Calculated properties

Task: estimate the DFT (LDA) result for a neutral I interstitial in KGeO6I [P312] (54-atom cell) (remark: doubtful: the moment doesn't fit the electron count, so bands are partly filled on this k-mesh).
Answer: total spin magnetic moment of the cell 0.704 μ_B and highest spin magnetic moment among all atomic sites 0.078 μ_B